Simulation summary

Hf3Pt4Si4 in Immm; r2SCAN meta-GGA; imaginary part of the dielectric constant due to interband transitions at 3 eV: 15; imaginary part of the dielectric constant due to interband transitions at 5 eV: 12
MgPtSe2 in Immm; r2SCAN+rVV10; imaginary part of the dielectric constant due to interband transitions at 0.5 eV: 0.00; imaginary part of the dielectric constant due to interband transitions at 0.75 eV: 0.00; imaginary part of the dielectric constant due to interband transitions at 1 eV: 0.26; imaginary part of the dielectric constant due to interband transitions at 1.25 eV: 2.4; imaginary part of the dielectric constant due to interband transitions at 1.5 eV: 2.2; imaginary part of the dielectric constant due to interband transitions at 2 eV: 2.5
SSc4Se2Zn in P2/m; r2SCAN meta-GGA; imaginary part of the dielectric constant due to interband transitions at 0.5 eV: 46; imaginary part of the dielectric constant due to interband transitions at 0.75 eV: 28; imaginary part of the dielectric constant due to interband transitions at 1 eV: 24; imaginary part of the dielectric constant due to interband transitions at 1.25 eV: 19; imaginary part of the dielectric constant due to interband transitions at 1.5 eV: 15; imaginary part of the dielectric constant due to interband transitions at 2 eV: 10
CsNa2Si17 in Fd-3m; r2SCAN meta-GGA; imaginary part of the dielectric constant due to interband transitions at 3 eV: 8.5; imaginary part of the dielectric constant due to interband transitions at 5 eV: 14
B6IrMg2 in Pbam; r2SCAN meta-GGA; imaginary part of the dielectric constant due to interband transitions at 0.5 eV: 0.98; imaginary part of the dielectric constant due to interband transitions at 0.75 eV: 2.2; imaginary part of the dielectric constant due to interband transitions at 1 eV: 2.6; imaginary part of the dielectric constant due to interband transitions at 1.25 eV: 4.2; imaginary part of the dielectric constant due to interband transitions at 1.5 eV: 7.0; imaginary part of the dielectric constant due to interband transitions at 2 eV: 9.0
Rb3Ag2HgCl9 in P-3m1; r2SCAN+rVV10; imaginary part of the dielectric constant due to interband transitions at 3 eV: 0.29; imaginary part of the dielectric constant due to interband transitions at 5 eV: 0.32
AuCrPt2 in P4/mmm; r2SCAN meta-GGA; imaginary part of the dielectric constant due to interband transitions at 0.5 eV: 66; imaginary part of the dielectric constant due to interband transitions at 0.75 eV: 46; imaginary part of the dielectric constant due to interband transitions at 1 eV: 27; imaginary part of the dielectric constant due to interband transitions at 1.25 eV: 23; imaginary part of the dielectric constant due to interband transitions at 1.5 eV: 20; imaginary part of the dielectric constant due to interband transitions at 2 eV: 33
CHfSeTi in R3m; r2SCAN meta-GGA; imaginary part of the dielectric constant due to interband transitions at 3 eV: 10; imaginary part of the dielectric constant due to interband transitions at 5 eV: 12
AsCaN in P21/m; r2SCAN meta-GGA; imaginary part of the dielectric constant due to interband transitions at 0.5 eV: 6.4; imaginary part of the dielectric constant due to interband transitions at 0.75 eV: 4.5; imaginary part of the dielectric constant due to interband transitions at 1 eV: 4.8; imaginary part of the dielectric constant due to interband transitions at 1.25 eV: 7.2; imaginary part of the dielectric constant due to interband transitions at 1.5 eV: 9.3; imaginary part of the dielectric constant due to interband transitions at 2 eV: 11
Ag4Al5 in Cm; r2SCAN meta-GGA; imaginary part of the dielectric constant due to interband transitions at 3 eV: 11; imaginary part of the dielectric constant due to interband transitions at 5 eV: 2.9
CaGa2LaPt2 in P-3m1; r2SCAN meta-GGA; imaginary part of the dielectric constant due to interband transitions at 3 eV: 9.3; imaginary part of the dielectric constant due to interband transitions at 5 eV: 5.7
Zr4VNi4P4 in I4/m; r2SCAN meta-GGA; imaginary part of the dielectric constant due to interband transitions at 0.5 eV: 53; imaginary part of the dielectric constant due to interband transitions at 0.75 eV: 42; imaginary part of the dielectric constant due to interband transitions at 1 eV: 27; imaginary part of the dielectric constant due to interband transitions at 1.25 eV: 27; imaginary part of the dielectric constant due to interband transitions at 1.5 eV: 22; imaginary part of the dielectric constant due to interband transitions at 2 eV: 14
PtB (platinum monoboride) in I4/mmm; r2SCAN meta-GGA; imaginary part of the dielectric constant due to interband transitions at 0.5 eV: 7.9; imaginary part of the dielectric constant due to interband transitions at 0.75 eV: 9.7; imaginary part of the dielectric constant due to interband transitions at 1 eV: 9.6; imaginary part of the dielectric constant due to interband transitions at 1.25 eV: 9.6; imaginary part of the dielectric constant due to interband transitions at 1.5 eV: 12; imaginary part of the dielectric constant due to interband transitions at 2 eV: 14
Rh2SnY in Fm-3m; r2SCAN meta-GGA; imaginary part of the dielectric constant due to interband transitions at 3 eV: 15; imaginary part of the dielectric constant due to interband transitions at 5 eV: 10
Ni6SbAs in P4/mmm; r2SCAN meta-GGA; imaginary part of the dielectric constant due to interband transitions at 3 eV: 10; imaginary part of the dielectric constant due to interband transitions at 5 eV: 8.0
CoGaTh in P-62m; r2SCAN meta-GGA; imaginary part of the dielectric constant due to interband transitions at 0.5 eV: 101; imaginary part of the dielectric constant due to interband transitions at 0.75 eV: 46; imaginary part of the dielectric constant due to interband transitions at 1 eV: 38; imaginary part of the dielectric constant due to interband transitions at 1.25 eV: 38; imaginary part of the dielectric constant due to interband transitions at 1.5 eV: 32; imaginary part of the dielectric constant due to interband transitions at 2 eV: 24